First-principles data

low-density amorphous InGaZnO4 (5.53 g/cm³), O atom (bonded to 1 In, 1 Ga and 2 Zn; 2.87 Å from the defect) at an O vacancy (charge 0; the missing O was bonded to 1 Ga and 3 Zn; nearest metals Zn at 1.7 Å, Ga at 1.8 Å, Zn at 2.2 Å, Zn at 3.3 Å and Zn at 3.5 Å) | r2SCAN meta-GGA (remark: not checked against measurements; a learned potential made the glass; with the core hole its sign may differ) | initial-state O 1s binding-energy shift (relative to its element's mean in the defect-free film): -0.21 eV | initial-state O 1s binding-energy shift (relative to the same atom without the defect): -0.22 eV
slab model of the tetragonal HfO2 (110) surface (P42/nmc, free-standing, 6 cation layers), indexed on a 3.6 × 3.6 × 5.2 Å cell, with 1 × (O replaced by NH) on each face per 26 Å² cell | r2SCAN on r2SCAN+rVV10 geometries (remark: not checked against measurements; the film left that phase as it relaxed, and what it became depends on the search; sensitive to the arrangement of H) | magnitude of the difference between its faces' vacuum levels: 0.00 eV
amorphous SiO2 surface with an OH density of 4.1 nm⁻², HfCl4 adsorbed on a full inhibitor layer of butanoic acid (bound by nPrCOOH + OH* → C4H7O2* + H2O; 3.4 per nm²), 1.45 nm² cell, gas at 10 Pa | transition-state theory on ωB97M-V//r2SCAN+rVV10 (remark: not checked against measurements; one patch of a glass that a learned potential made; the slab has a lower form; with estimated vibrations) | log10 of the equilibrium fractional coverage by the intact molecule, ignoring reactions (250 °C): 0.0
fluorine-passivated Si(100)-2×1 surface with a single F on every dimer atom, C atom (bonded to 3 H and N; one of 2 alike) of intact adsorbed HNMe2, coverage 0.85 per nm² | r2SCAN ΔSCF on r2SCAN+rVV10 geometries (remark: not checked against measurements) | core-level C 1s binding-energy shift (relative to C bonded to 3 H and N in gaseous HNMe2): 0.40 eV | initial-state part of the C 1s shift (relative to C bonded to 3 H and N in gaseous HNMe2): 2.24 eV | final-state (screening) part of the C 1s shift (relative to C bonded to 3 H and N in gaseous HNMe2): -1.84 eV
bcc Mo(111) surface vacancy, in a larger cell of 135 sites, ideal cut | RPBE (remark: the same calculation in r2SCAN missed its lab check on pure metals' adatoms; this ideal face wouldn't be stable in equilibrium) | migration barrier: 1.50 eV
a free-standing (101) film of 8 cation layers cut from polar orthorhombic (Pca21) ZrO2, polar axis c, with 1 HCl taken up on each face per 37 Å² cell, faces named by its polarization as cut | r2SCAN+rVV10 (remark: not checked against measurements; the film left that phase as it relaxed, and what it became depends on the search) | mean bond length of Cl bound to 1 cation (at the polarization's negative face): 2.55 Å | mean Bader charge of Cl bound to 1 cation (at the polarization's negative face): -0.72 e | mean bond length of O bound to 3 cations (at the polarization's negative face): 2.10 Å | mean Bader charge of O bound to 3 cations (at the polarization's negative face): -1.30 e | mean bond length of OH bound to 1 cation (at the polarization's negative face): 1.93 Å | mean Bader charge of OH bound to 1 cation (at the polarization's negative face): -0.63 e
bare ruthenium(0001), reaction [C6H17N2Si]* + RuCp2 → C5H5* + [C6H17N2Si]Ru(C5H5)* (RuCp2 = bis(cyclopentadienyl)ruthenium) at a full inhibitor layer of bis(dimethylamino)dimethylsilane (bound by SiMe2(NMe2)2 → SiC6H17N2* + ½ H2; 1.9 per nm²), 1.57 nm² cell, gas at 10 Pa | transition-state theory on optB88-vdW//r2SCAN+rVV10 (remark: not checked against measurements; an unconfirmed saddle; the product can fall back, so it assumes a further step that takes 1 s; with estimated vibrations) | log10 of the net rate per site in s⁻¹, ignoring competing reactions (150 °C): -18.9 | log10 of the net rate per site in s⁻¹, ignoring competing reactions (250 °C): -17.9 | log10 of the net rate per site in s⁻¹, ignoring competing reactions (350 °C): -17.2
wurtzite CoO(0001) with 5.7 bridging OH per nm² (a model of cobalt's native oxide), reaction [C2H3O2]* + Ru(EtCp)2 → EtCp* + [C2H3O2]Ru(EtCp)* (Ru(EtCp)2 = bis(ethylcyclopentadienyl)ruthenium) at a full inhibitor layer of acetic acid (bound by AcOH + OH* → C2H3O2* + H2O; 5.7 per nm²), less one molecule per cell,, 1.40 nm² cell, gas at 10 Pa | transition-state theory on r2SCAN+rVV10 (remark: not checked against measurements; from a constrained structure, not a true saddle; with estimated vibrations) | log10 of the prefactor of the reaction from the adsorbed state in s⁻¹ (250 °C): 12.7 | log10 of the rate constant of the reaction from the adsorbed state in s⁻¹ (250 °C): -30.2
layer of F adatoms on the (211) surface of Rh, 1.07 nm² cell | optB88-vdW//rev-vdW-DF2 | mean formation energy per adsorbate (16.9 per nm², against F2(g)): -2.34 eV
gas-phase ion-pair formation e⁻ + InMe2(Me-amd) → InMe2⁺ + Me-amd⁻ + e⁻, Me-amd: N,N'-dimethylacetamidinato | PBE0-D3(BJ)//ωB97X-D3(BJ) (remark: not checked against measurements) | thermochemical threshold energy at 0 K: 7.72 eV
an O vacancy with added 2 H near the interface of amorphous Al2O3 on amorphous InGa3Zn2O8, 1.1 Å into the amorphous InGa3Zn2O8 from interface 1 | r2SCAN meta-GGA (remark: one site in one model; a lower structure may be missing; the passivant doesn't stay bonded at the defect; includes a wider rearrangement of the stack; not checked against measurements) | binding energy (positive if bound) relative to 2 separate atoms of interstitial H 5.5 Å into the amorphous InGa3Zn2O8 (Fermi level at the VBM of amorphous InGa3Zn2O8): -1.41 eV | binding energy (positive if bound) relative to 2 separate atoms of interstitial H 5.5 Å into the amorphous InGa3Zn2O8 (Fermi level at mid-gap of amorphous InGa3Zn2O8): -1.41 eV